First-principles data

* Sr2Pb2CuFeO6 (Pmc2_1): r2SCAN+U per-atom electron population of the occupied Pb(6s) states 1.7, VBM-referenced center of mass of the occupied Pb 6s partial DOS -7.01 eV, per-atom electron population of the occupied Pb(6p) states 1.3, VBM-referenced center of mass of the occupied Pb 6p partial DOS -3.59 eV, per-atom electron population of the occupied Cu(3d) states 9.6, VBM-referenced center of mass of the occupied Cu 3d partial DOS -2.12 eV
* Ba6As2PN (P2_1/c): r2SCAN+rVV10 per-atom electron population of the occupied P(3p) states 4.8, VBM-referenced center of mass of the occupied P 3p partial DOS -0.84 eV, per-atom electron population of the occupied N(2p) states 4.8, VBM-referenced center of mass of the occupied N 2p partial DOS -0.80 eV
* Na3Cd2TcO6 (C2/m): r²SCAN per-atom electron population of the occupied Cd(4d) states 9.9, VBM-referenced center of mass of the occupied Cd 4d partial DOS -7.51 eV, per-atom electron population of the occupied Tc(4d) states 4.5, VBM-referenced center of mass of the occupied Tc 4d partial DOS -3.94 eV, per-atom electron population of the occupied O(2p) states 5.1, VBM-referenced center of mass of the occupied O 2p partial DOS -3.03 eV
* PdCu5Ga2 (Pbam): r²SCAN per-atom electron population of the occupied Ga(4p) states 2.6, centroid of the occupied Ga 4p PDOS (EF = 0) -4.17 eV
* Ba10Sb4O3 (I4/mmm): r2SCAN+rVV10 per-atom electron population of the occupied Ba(5p) states 5.9, centroid of the occupied Ba 5p PDOS (EF = 0) -14.72 eV, per-atom electron population of the occupied Sb(5s) states 1.8, centroid of the occupied Sb 5s PDOS (EF = 0) -9.26 eV, per-atom electron population of the occupied Sb(5p) states 4.8, centroid of the occupied Sb 5p PDOS (EF = 0) -2.49 eV
* olivine-type LiCdPO4: r²SCAN per-atom electron population of the occupied Cd(4d) states 9.9, VBM-referenced center of mass of the occupied Cd 4d partial DOS -5.90 eV, per-atom electron population of the occupied P(3p) states 1.1, VBM-referenced center of mass of the occupied P 3p partial DOS -4.82 eV, per-atom electron population of the occupied O(2p) states 5.1, VBM-referenced center of mass of the occupied O 2p partial DOS -2.66 eV
* In4GaSn (P4/mmm): r²SCAN per-atom electron population of the occupied In(5s) states 1.3, centroid of the occupied In 5s PDOS (EF = 0) -4.54 eV, per-atom electron population of the occupied In(5p) states 1.7, centroid of the occupied In 5p PDOS (EF = 0) -3.86 eV, per-atom electron population of the occupied Ga(4s) states 1.4, centroid of the occupied Ga 4s PDOS (EF = 0) -5.03 eV
* Mn2ScO5 (Pbam): r2SCAN+U per-atom electron population of the occupied Mn(3d) states 4.8, VBM-referenced center of mass of the occupied Mn 3d partial DOS -4.05 eV, per-atom electron population of the occupied Sc(3d) states 1.1, VBM-referenced center of mass of the occupied Sc 3d partial DOS -3.74 eV, per-atom electron population of the occupied O(2p) states 5.0, VBM-referenced center of mass of the occupied O 2p partial DOS -3.54 eV
* RhIr2Sn4 (R-3m): r²SCAN per-atom electron population of the occupied Sn(5p) states 2.5, centroid of the occupied Sn 5p PDOS (EF = 0) -3.62 eV
* AgGaAl (C2/m): r²SCAN per-atom electron population of the occupied Ag(4d) states 9.8, centroid of the occupied Ag 4d PDOS (EF = 0) -5.58 eV, per-atom electron population of the occupied Ga(4s) states 1.2, centroid of the occupied Ga 4s PDOS (EF = 0) -6.00 eV, per-atom electron population of the occupied Ga(4p) states 2.1, centroid of the occupied Ga 4p PDOS (EF = 0) -4.04 eV
* Tb4Co2C3 (P2/m): r²SCAN per-atom electron population of the occupied Tb(5d) states 2.0, per-atom electron population of the occupied Co(3d) states 7.7, centroid of the occupied Co 3d PDOS (EF = 0) -2.31 eV, per-atom electron population of the occupied C(2p) states 3.4, centroid of the occupied C 2p PDOS (EF = 0) -2.79 eV
* AuTi4N2S (P-6m2): r²SCAN per-atom electron population of the occupied S(3p) states 4.6, centroid of the occupied S 3p PDOS (EF = 0) -5.59 eV
* BeGa2S4 (I-4): r²SCAN per-atom electron population of the occupied Ga(4s) states 0.9, VBM-referenced center of mass of the occupied Ga 4s partial DOS -7.23 eV, per-atom electron population of the occupied Ga(4p) states 1.6, per-atom electron population of the occupied S(3p) states 4.5, VBM-referenced center of mass of the occupied S 3p partial DOS -2.46 eV
* La8AuAl2 (C2/m): r²SCAN per-atom electron population of the occupied La(5d) states 2.3, centroid of the occupied La 5d PDOS (EF = 0) -1.27 eV, per-atom electron population of the occupied La(4f) states 0.1, centroid of the occupied La 4f PDOS (EF = 0) -0.90 eV, per-atom electron population of the occupied Au(5d) states 9.5, centroid of the occupied Au 5d PDOS (EF = 0) -5.15 eV
* FeRuIrGa (F-43m): r²SCAN per-atom electron population of the occupied Ga(4s) states 1.2, centroid of the occupied Ga 4s PDOS (EF = 0) -7.61 eV, per-atom electron population of the occupied Ga(4p) states 2.4, centroid of the occupied Ga 4p PDOS (EF = 0) -4.15 eV
* AgCrSnS3 (Cmcm): r²SCAN per-atom electron population of the occupied Ag(4d) states 9.8, VBM-referenced center of mass of the occupied Ag 4d partial DOS -4.09 eV, per-atom electron population of the occupied Cr(3d) states 4.7, VBM-referenced center of mass of the occupied Cr 3d partial DOS -2.46 eV, per-atom electron population of the occupied Sn(5s) states 1.6, VBM-referenced center of mass of the occupied Sn 5s partial DOS -6.41 eV